Simulation summary

LAK on r²SCAN geometries predicts that an O atom (bonded to 3 In and 1 Ga; 2.90 Å from the defect) at interstitial H (charge +1; as a hydroxyl; nearest metals Ga at 2.3 Å, In at 2.5 Å, Ga at 2.7 Å, Ga at 2.8 Å and In at 3.1 Å) in amorphous In-Ga oxide (In:Ga = 1:2) (remark: such values missed their lab check; a learned potential made the glass) has a nuclear quadrupole coupling constant C_Q of ¹⁷O of -1.90 MHz. ωB97M-V//ωB97X-D3(BJ) predicts that the gas-phase dissociation BMe2(StBu)⁻ → BMe(StBu) + CH3⁻ (remark: not checked against measurements; the ion is at best metastable) has a 0 K dissociation energy of 3.57 eV. rev-vdW-DF2 predicts that the Mo(CH2CHCH2)(CO)/Mo(110) adsorption system has an adsorbate C–H bond length of 1.14 Å and an adsorbate C–O bond length of 1.32 Å. rev-vdW-DF2//r²SCAN+rVV10 predicts that the removal of one surface atom as ZnF2(g) on initially bare amorphous InGaZnO4, after replacing 3.4 O per nm² by 2 F each (1.16 nm² cell) (remark: not checked against measurements; a rebuilt layer, which a real surface needn't reach; an upper bound; one patch of a glass that a learned potential made) has an energy of removal at the most favourable site found, using surface ligands where any are needed of 3.25 eV. r²SCAN gives Ru on B's site in HfB2 [P6/mmm] (rich limits set by the pure elements or spontaneous vacancies, ignoring other compounds) (remark: not checked against measurements; may not be converged with the cell's size) a solution energy of Ru under Hf-rich conditions, relative to bulk Ru of 4.49 eV and a solution energy of Ru under B-rich conditions, relative to bulk Ru of 6.09 eV. r²SCAN gives P_Ga in gallium nitride GaN (charge +2, C3v symmetry, local vibrational mode: the 5th highest of 5, in a phonon gap) (remark: its lab check passed, but had no case like this) a harmonic frequency of 362 cm-1. r²SCAN molecular dynamics gives one impact of a neutral 6.8 eV Xe atom on bare (111) face of Pt (30° off-normal incidence, aimed along a line 1.53 Å from one top-layer Pt atom and 1.72 Å from another, substrate temperature 0 K, depths relative to the highest substrate atom, negative above it) (remark: one trajectory, not a mean) a kinetic energy of the impinging particle at a simulation time of 1.3 fs of 6.87 eV, a kinetic energy of the impinging particle at a simulation time of 24 fs of 6.91 eV, a kinetic energy of the impinging particle at a simulation time of 44.4 fs of 6.86 eV, a kinetic energy of the impinging particle at a simulation time of 65.1 fs of 6.40 eV, a kinetic energy of the impinging particle at a simulation time of 87.5 fs of 4.12 eV and a kinetic energy of the impinging particle at a simulation time of 92.8 fs of 3.42 eV. r²SCAN-D4//ωB97X-D3(BJ) predicts that the gas-phase dissociative electron attachment e⁻ + SiH(OEt)3 → Si(OEt)3 + H⁻ (remark: not checked against measurements) has a thermochemical onset at 0 K of 3.22 eV. RPBE//rev-vdW-DF2 predicts that the reaction CH3CH(CH3)N* → CH3C(CH3)N* + H* on Si-terminated NiSi2(111) (remark: not checked against measurements) has a reaction energy at infinite separation of the adsorbed species of -0.58 eV. ωB97M(2)//PBE0-D3(BJ) gives the gas-phase reaction SiMe3(NHSiMe3) + H2O → SiMe2(NHSiMe3)(OH) + CH4 a reaction enthalpy at 298 K of -112.6 kJ/mol. LAK gives an oxygen vacancy in a stack of a-HfO2 between two Ti3AlC(001) electrodes (mixed Al/Hf site (1 Al, 2 Hf), 1.8 Å from the electrode's outermost plane at interface 1, 7.2×10¹³ cm⁻²) (remark: one site in one model; only its sign was checked against measurements) a shift in electron barrier height (positive if the EWF increases) of 0.00 eV. CCSD(T)-corrected RPA+rSE//r²SCAN+rVV10 gives HfCl4 adsorbed on Si(100)-(2×1), with one H on each dimer atom (coverage 0.85 per nm², intact) (remark: not checked against measurements) an adsorbate binding energy Eb (more negative = stronger binding) of -0.51 eV. r²SCAN on r²SCAN+rVV10 geometries predicts that a C atom (bonded to 3 H and N) of gaseous methyl isocyanide (CNMe) (single molecule in vacuum) has a C Bader charge (ground state) of 0.44 e and a Bader charge on core-ionised C, counting the hole's positive charge of -0.67 e. ωB97X-D3(BJ) gives gaseous MoH(CO)4⁻ (singlet, anion of: tetracarbonylhydridomolybdenum) a Mo–H distance of 1.859 Å, a smallest molybdenum–carbon internuclear separation (central atom to ligand) of 1.933 Å, a maximum centre-to-ligand Mo–C distance of 2.027 Å, a smallest C–Mo–C bond angle of 86 deg, a maximum C–Mo–C valence angle of 176 deg and a smallest ∠(C–Mo–H) of 92 deg. B2GP-PLYP-D3(BJ)//ωB97X-D3(BJ) gives the reaction OsOF(g) + e⁻ → OsF⁺(g) + O⁻(g) + e⁻ (remark: not checked against measurements) a thermochemical onset at 0 K of 13.74 eV. r²SCAN+rVV10//rev-vdW-DF2 gives *CH2 → *CH + *H on CoSi2(111) (Si-terminated) (remark: the same calculation in rev-vdW-DF2 missed its lab check) a reaction barrier measured from the adsorbed reactant of 1.81 eV. r²SCAN on r²SCAN+rVV10 geometries predicts that one Ar atom in amorphous HfSiO4 (remark: not checked against measurements; a learned potential made the glass; in some cells the top is approximate, as no saddle converged) has a permeation energy barrier ΔE_perm (top of the easiest pathway through the glass, with the free gas as zero), median value for 5 cells of 2.33 eV and a migration barrier from the lowest-energy site to the highest saddle point on the most favorable path through the glass, median across 5 simulation cells of 2.04 eV. binary-encounter-Bethe (BEB) theory on Hartree-Fock orbitals with an ωB97M-V threshold gives gaseous HfCpBr2 (name: dibromo(cyclopentadienyl)hafnium) (remark: not checked against measurements; Hartree-Fock's electronic state may differ from DFT's) a Maxwellian-averaged ionization rate coefficient at an electron temperature of 2 eV of 1.1e-15 m³/s, a Maxwellian-averaged ionization rate coefficient at an electron temperature of 3 eV of 7.1e-15 m³/s, a Maxwellian-averaged ionization rate coefficient at an electron temperature of 5 eV of 3.9e-14 m³/s and a Maxwellian-averaged ionization rate coefficient at an electron temperature of 10 eV of 1.8e-13 m³/s. ωB97M-V//ωB97X-D3(BJ) predicts that the separation of gas-phase Cu(NH2) into neutral Cu and NH2 fragments (remark: not checked against measurements) has a ΔE_diss(0 K) of 2.57 eV. HSE06 on r²SCAN+rVV10 geometries predicts that tetragonal Hf0.5Zr0.5O2 (P42/nmc) whose cation sites are 12.5% Al and 6.25% Ce and whose O sites are 3.12% vacant for charge compensation (unstressed, disorder represented by a single Hf13Zr13Al4Ce2O62 quasirandom cell) (remark: the same calculation in r2SCAN+rVV10 missed its lab check; the tetragonal cell is distorted, and is tetragonal only on average) has an energy difference from the polar Pca2_1 phase, E − E(Pca2_1) of -60.7 meV per formula unit. GGA-PBEsol gives wurtzite GaN co-doped with Zn (25% of cation sites) and Nb (12.5% of cation sites) (unstressed, disorder represented by a single Ga30Zn12Nb6N48 quasirandom cell) (remark: not checked against measurements) an ε11^S (static, ⊥ c) of 12.43 and a static dielectric constant parallel to c at constant strain, ε∥^S of 15.00. optB88-vdW//rev-vdW-DF2 gives the reaction Mo((CH3)3CN)2(NH2)* → Mo((CH3)3CN)2(NH)* + H* on Mo/N-terminated β-Mo2N(001) (remark: the same calculation in rev-vdW-DF2 missed its lab check; the program warned about an electronic state) a reaction barrier measured from the adsorbed reactant of 1.19 eV. HSE predicts that polar o-HfO2 co-doped with cation-site Sc (12.5%) and anion-site F (6.25%) (unstressed, disorder represented by a single Hf28Sc4O60F4 quasirandom cell) has a direction-averaged clamped-strain static permittivity of 19.8, an ε11^S (static, a = long axis) of 17.8, an ε22^S (static) of 20.5 and a clamped static relative permittivity along the polar axis c of 21.3. PBE0-D3(BJ) predicts that the gas-phase reaction Ge(NEt2)2 → Ge(NHEt)(NEt2) + C2H4 (remark: not checked against measurements) has a reaction enthalpy at 298 K of 69.5 kJ/mol and a reaction entropy ΔSr (298 K, 1 bar) of 173 J/(mol K). B2GP-PLYP-D3(BJ)//ωB97X-D3(BJ) predicts that dissociative ionization of gaseous RhF(OH) by electron impact to give RhF + OH⁺ + 2 e⁻ (remark: not checked against measurements) has a thermochemical onset at 0 K of 16.33 eV. RPBE//rev-vdW-DF2 predicts that Ti(cyclo[CCHCHCHCH]) adsorbed on Si-terminated C49-TiSi2(021) (axes a < c < b) (remark: the same calculation in rev-vdW-DF2 missed its lab check) has a ΔEf (vs. Ti(s), CH4(g), H2(g)) of 5.12 eV. harmonic transition-state theory on optB88-vdW//rev-vdW-DF2 gives the reaction cyclo[CH2CH2CH2CH2CH2CH]* → cyclo[CH2CH2CH2CH2CHCH]* + H* on Si-terminated hexagonal MoSi2(10-11) (remark: the same calculation in rev-vdW-DF2 missed its lab check on barriers) a log10 k_fwd (s⁻¹) at 200 °C of -1.0, a log10 k_fwd (s⁻¹) at 300 °C of 1.5, a log10 k_fwd (s⁻¹) at 400 °C of 3.3 and a log10 of the reverse rate constant in s⁻¹ at 300 °C, per site at unit coverages of 0.4. RPBE//r²SCAN+rVV10 gives the reaction SiH2* → SiH* + H* (decomposition of an adsorbed fragment; the group's H moves to a surface Si atom that is two bonds from its site) bridging the two atoms of one dimer (Ge and Ge) on otherwise clean Si(001)-(2×1) surface (2.36 nm² supercell) (remark: r2SCAN+rVV10 missed its lab check on barriers; the path was followed in a higher electronic state) a reaction barrier of 0.91 eV and an activation energy for the back reaction of 0.83 eV. rev-vdW-DF2 gives AlBrCl on Al-terminated Al3Ta(110) a total net Bader charge summed over the adsorbate atoms of -0.43 e, a ΔΦ_ads at an area of 1.4 nm² per adsorbate of 0.23 eV and a highest harmonic vibrational frequency of the adsorbate of 415 cm-1. ωB97M-V/SMD//B3LYP-D4 with 12 explicit outer waters gives aqueous [Ru(C2HO4)(H2O)5]²⁺ (octahedral, doublet, ligand bound by 1 carboxyl O, protonated at carboxyl O; ligand, in any protonation state: oxalate) (remark: a structure keeps a stray imaginary mode) a net IAO charge on the outer-sphere waters of 0.90 e. transition-state theory on r²SCAN+rVV10 predicts that the reaction Si-O + HBr → Si-Br + H-O of one molecule with one Si-O bond in Si32C16O48H32 model of organosilicate glass (SiCOH) in which one bridge in four is CH2 (scission of a representative 1.62 Å bond, with 4 O around the attacked silicon and 2 Si subtending 136° at the leaving oxygen) (remark: not checked against measurements; the glass is a bond-switching model; may be several orders of magnitude too high; the attacked bond doesn't fully break; no tunnelling or back reaction) has a base-10 logarithm of the unimolecular rate constant in s⁻¹ for reaction of the pre-reactive complex at 25 °C of -6.7 and a log10 per-bond rate (s⁻¹, equilibrated with 1 bar of gas, 25 °C) of -21.1. HSE gives Al_In in indium nitride InN a closest aluminum–nitrogen distance, charge state 0 of 1.94 Å and a Δr(Al) from the lattice site, q = 0 of 0.01 Å.